DFT results

We ran HSE06 on interstitial N in monoclinic HfO2 (P21/c) (charge +2, spin 1/2, about C1 symmetry, nucleus: O with 1 N at 1.35 Å and 3 Hf at 2.21 to 2.43 Å, 1.35 Å from the atom with the most spin) and found that its PAW-sphere p spin population of the atom is 0.103 electrons.